First-principles data

1. CuAg₅ (space group Cm): DFT-r2SCAN Drude plasma energy ħΩ_p 8.30 eV, Fermi-surface rms average of vF 12.5 ×10⁵ m/s, figure of merit ρ0λ 9.33 ×10⁻¹⁶ Ω m², min. plasma freq. 8.05 eV, largest principal plasma frequency 8.53 eV, ρλ product along the best axis 8.95 ×10⁻¹⁶ Ω m²
2. CaYAgTe₃ (space group C2/m): r2SCAN+rVV10 cell volume per atom 29.9 A^3/atom
3. Ba₆Ag₅Zn (space group Cmmm): DFT-r2SCAN real part of the dielectric function at 633 nm 2.1, imaginary part of the dielectric function at 633 nm 4.9
4. Sc₂GaAl₂ (space group P4/mbm): DFT-r2SCAN absorptive part of the interband relative permittivity at 0.5 eV 39, absorptive part of the interband relative permittivity at 0.75 eV 42, absorptive part of the interband relative permittivity at 1 eV 39, absorptive part of the interband relative permittivity at 1.25 eV 35, absorptive part of the interband relative permittivity at 1.5 eV 21, absorptive part of the interband relative permittivity at 2 eV 23
5. RbSr₂PuO₅ (space group Immm): DFT-HSE06 theoretical Eg (direct) 2.95 eV
6. Hf4RhAg (space group P4/mmm): DFT-r2SCAN reflectance at a wavelength of 450 nm 50 %, reflectance at a wavelength of 550 nm 56 %, reflectance at a wavelength of 633 nm 51 %, reflectance at a wavelength of 650 nm 50 %
7. Rb2GeOSe2 (space group P-1): r2SCAN+rVV10 conduction-band effective mass 23° off the ac-plane normal 0.26 m0, me* at 21° from the ab-plane normal 0.53 m0, electron effective mass along a 0.58 m0
8. Ba₄BiP (space group P4/mmm): r2SCAN+rVV10 minimum Ba–P interatomic distance 3.33 Å, minimum Ba–Bi interatomic distance 3.57 Å